Calculated properties

With r²SCAN, we obtain for CaGa2Se2S2 (Cccm) a calculated minimum vertical gap between the valence and conduction bands of 2.77 eV.